Computed values

Co2Si-type Ni2Ge, (0 0 1)-oriented surface, terminated by Ni over Ge by r2SCAN meta-GGA => surface relaxation Δz of the outer Ni atoms (relative to the slab center, outward positive) -0.24 Å